Calculated properties

When the (01-11) face of magnesium bismuth antimonide Mg3BiSb (P3m1, No. 156) (top layer Bi, then Mg, from the bulk band edges) is calculated with r2SCAN+rVV10, the electron affinity χ is 4.32 eV.
We ran r²SCAN on the (10-11) surface of Sr2Ca(PO4)2 (R-3m) (ending in half a plane of Ca over Sr, from the bulk band edges) and found that its electron affinity χ is -1.13 eV.
We ran HSE on Ba7Fe(BO3)6(001) (P-1, No. 2) (top layer BO, then BaO2, from the bulk band edges) and found that its electron affinity χ is 5.36 eV.
We ran HSE on the (0001) face of strontium silver arsenide SrAgAs (P6_3/mmc, No. 194) (top layer a half layer of Sr, then AgAs, from the bulk band edges) (remark: The ionisation energy lies outside the usual range, so it may be wrong) and found that its electron affinity χ is 0.91 eV.
When the (101) surface of InAlSb2 (I-42d) (ending in half a plane of Sb over In, from the bulk band edges) is calculated with r2SCAN+rVV10, the electron affinity χ is 3.65 eV.
We ran r2SCAN+rVV10 on C13H14Cl2N2Pb(10-1) (P2_1/m, No. 11) (top layer Pb, then 2 H, from the bulk band edges) and found that its electron affinity χ is 2.21 eV.
When C7H6CuMo2N4O7(011) (P-1, No. 2) (top layer O (out of OH2), then 2 H (out of OH2) and N, from the bulk band edges) is calculated with r2SCAN+rVV10, the electron affinity χ is 5.34 eV.
We ran HSE on the (10-1) face of barium scandium oxide Ba2Sc2O5 (C2/c, No. 15) (top layer ScO, then O, from the bulk band edges) and found that its electron affinity χ is 1.41 eV.
We ran HSE on the (100) surface of BaAg2O2 (I41/amd) (ending in half a plane of Ag over BaAgO2, from the bulk band edges) and found that its electron affinity χ is 1.61 eV.
When the (101) face of barium aluminum arsenide Ba3Al2As4 (Pnma, No. 62) (top layer 2 Ba, then BaAs, from the bulk band edges) is calculated with r2SCAN+rVV10, the electron affinity χ is 1.47 eV.
We ran HSE on the (121) face of bismutocolumbite (BiNbO4) (top layer O, then O and 2 O, from the bulk band edges) and found that its electron affinity χ is 3.71 eV.
We ran HSE on CsTaB2O6(110) (Pmn2_1, No. 31) (top layer O (out of BO2), then BO (out of BO2) and 2 O, from the bulk band edges) and found that its electron affinity χ is 1.84 eV.
Experiment gives ZnSe (F-43m) an electron affinity of 4.09 eV (300 K). We ran HSE on the (21-30) surface of wurtzite ZnSe (P63mc) (ending in ZnSe over ZnSe, from the bulk band edges) and found that its electron affinity χ is 3.79 eV.
We ran r2SCAN+rVV10 on Ba2HfTe2S2(210) (I4/mmm, No. 139) (top layer Ba2HfTe2S2, then Ba2HfTe2S2, from the bulk band edges) and found that its electron affinity χ is 4.31 eV.
When the (011) face of magnesium boride MgB7 (Imma, No. 74) (top layer 2 B, then MgB2, from the bulk band edges) is calculated with r²SCAN, the electron affinity χ is 3.75 eV.
We ran r2SCAN+rVV10 on CsSmSiS4(001) (P2_12_12_1, No. 19) (top layer Cs, then S, from the bulk band edges) (remark: 4f levels left out) and found that its electron affinity χ is 0.89 eV.
When Cs(C2HO4)(C2H2O4)·2H2O(100) (P-1, No. 2) (top layer CsH (out of CsH2), then O, from the bulk band edges) is calculated with r2SCAN+rVV10, the electron affinity χ is 2.91 eV.
We ran r²SCAN on the (001) face of barium platinum sulfide BaPt2S3 (P4_12_12, No. 92) (top layer S (out of BaS3), then 2 Pt, from the bulk band edges) and found that its electron affinity χ is 4.43 eV.
We ran r2SCAN+rVV10 on AsOF(010) (Cc, No. 9) (top layer AsF, then O, from the bulk band edges) and found that its electron affinity χ is 2.17 eV.
When KGdGeS4(10-1) (P2_1, No. 4) (top layer Gd, then S, from the bulk band edges) is calculated with r2SCAN+rVV10, the electron affinity χ is 2.80 eV.
We ran r2SCAN+rVV10 on perovskite BaZrS3(100) (Pnma, No. 62) (top layer 2 S, then Ba, from the bulk band edges) and found that its electron affinity χ is 5.08 eV.
When KCdZn2(BO3)2F(11-20) (P-31c, No. 163) (top layer O, then O, from the bulk band edges) is calculated with HSE, the electron affinity χ is 3.05 eV.
We ran HSE on rocksalt CrN(210) (top layer CrN, then CrN, from the bulk band edges) and found that its electron affinity χ is 3.28 eV.
When the (100) surface of SrEr2O4 (Pnma) (ending in half a plane of Sr over O, from the bulk band edges) is calculated with r²SCAN (remark: 4f levels left out), the electron affinity χ is -0.60 eV.
When the (001) surface of Gd2Ti4O11 (C2/c) (ending in 2 O over GdTiO, from the bulk band edges) is calculated with r²SCAN, the electron affinity χ is 3.17 eV.
We ran HSE on Ca7NbSi2N9(010) (P2_1/m, No. 11) (top layer Ca, then 2 Ca, from the bulk band edges) and found that its electron affinity χ is -0.02 eV.
We ran r2SCAN+U on the (10-11) face of sodium manganese chloride Na2Mn3Cl8 (R-3m, No. 166) (top layer a half layer of Cl, then Mn, from the bulk band edges) and found that its electron affinity χ is 2.98 eV.
We ran HSE on the (110) face of iridium fluoride IrF5 (C2/c, No. 15) (top layer F, then F and F, from the bulk band edges) and found that its electron affinity χ is 8.02 eV.
We ran HSE on Ca4N2S(001) (Cmcm, No. 63) (top layer a half layer of CaS, then Ca, from the bulk band edges) and found that its electron affinity χ is 0.99 eV.
We ran r²SCAN on the (101) surface of reidite (ZrSiO4) (I41/a) (ending in O over Si, O, O and ZrO, from the bulk band edges) and found that its electron affinity χ is 3.60 eV.
When the (100) face of iridarsenite (IrAs2) (P2_1/c, No. 14) (top layer As, then Ir, from the bulk band edges) is calculated with HSE, the electron affinity χ is 4.14 eV.
When the (11-1) face of strontium ruthenium oxide SrRuO3 (P2_1/m, No. 11) (top layer O, then O and Ru, from the bulk band edges) is calculated with r²SCAN, the electron affinity χ is 3.35 eV.